formula  symmetry  theory  density of states within about 0.2 eV of the Fermi level [states/eV per atom]
CuPb2Sn2  Ccc2  PBEsol  0.516